Compound; Symmetry; Case; Theory; Remark; Result
Al3CoTi4; Cm; Pt_Co, 1/5 substitution; r2SCAN meta-GGA; -; "unit-cell parameter a 10.74 Å; b lattice parameter 3.013 Å; lattice parameter c 9.202 Å; average distance from the dopant site to its 12 nearest neighbors 2.775 Å; per-atom volume change ΔV/V_0 1.006 %"
SnCo2Zr2; -; (100) slab, slab thickness of about 11 Å, indexed in the ordered cell, Co atoms nearest the surface replaced with Mn; PBEsol+DMFT; -; "max. long-lived d moment (PM state) 3.633 Bohr magnetons; largest instantaneous d-shell magnetic moment 3.751 Bohr magnetons"
Sc3RhGaAl2Ge2; Amm2; -; SevenNet-0 (machine-learned potential); -; volume per atom 17.5 A^3/atom
beta′-molybdic oxide; -; Zr_Mo (site 2 of 2), 1/8 substitution; MS1; -; "total spin moment m_s of the cell 2 Bohr magnetons; largest local magnetic moment (spin contribution) 0.655 Bohr magnetons"
Cu2LaMgSi2; C2/m; Ag_Cu, 1/8 substitution; DFT (PBEsol); -; density of states within about 0.4 eV of the Fermi energy 0.357 states/eV per atom
CuPd3SrB; P6/mmm; In_Pd, 1/18 substitution; SevenNet-0 (machine-learned potential); -; substitution energy E_sub 0.85 eV
ZnHgMg2S4; P3m1; F_i^0, supercell size: 32 atoms, reference: pure elements; HSE06 hybrid DFT; doubtful: it includes the strain energy of another functional's geometry; defect formation enthalpy ΔH_f -1.58 eV
BaRuP; P4/nmm; (101) surface, 14.9 Å film; optB88-vdW; -; density of states within about 0.2 eV of the Fermi energy 0.643 states/eV per atom
AcNa2SbTe4; P2/m; Br_Te (next to 1 Ac, 3 Na and 2 Sb), 1/16 substitution; r2SCAN meta-GGA; doubtful; substitution energy E_sub -0.79 eV
Cd4MgS3Te2 (100); I-4m2; 4.3-Å-thick slab; HSE06 hybrid DFT; -; calculated energy band gap 2.40 eV
Zn2Ag2Ba; I4/mmm; Li_Zn, 1/10 substitution; r2SCAN+D3(BJ); -; density of states within about 0.4 eV of the Fermi energy 0.471 states/eV per atom
Ga5RuY; P4/mmm; Co_Ru, 1/4 substitution; MACE-MPA-0 (machine-learned potential); -; substitution energy E_sub 0.28 eV
VS2N3Br2; P-1; Vac_S^0 (site 1 of 2), supercell size: 32 atoms, reference: pure elements; r2SCAN meta-GGA; doubtful: it includes the strain energy of another functional's geometry; defect formation enthalpy ΔH_f -0.48 eV
Ta2Zr3C5 (100); C2/m; 18.7-Å-thick slab; DFT (PBEsol); -; E_surf 4.39 J/m²
FeMn2Ge; F-43m; -; DFT (PBEsol); doubtful; volume per atom 11.2 A^3/atom
CaAgAsO4; I-4; (100) surface, 8.4 Å film; r2SCAN meta-GGA; -; CBM depth below vacuum 3.65 eV